## SiH(CH3)3 + CH3SH → Si(CH3)3(SCH3) + H2 (gas-phase protonolysis)
ωB97X-D3(BJ) results
Si-S distance (new bond in the first product): 2.14 Å
Si-S Mayer bond order (new bond in the first product): 1.10
Hirshfeld charge on the Si in the first product: 0.35 e
H-H distance (new bond in the second product): 0.76 Å
H-H Mayer bond order (new bond in the second product): 1.00